compound & method & equilibrium interfacial distance d$_{0}$ [Å] \\
\hline
TiN(001) deposited on CeO$_{2}$(110) (fluorite structure) & r2SCAN+rVV10 & 1.96 \\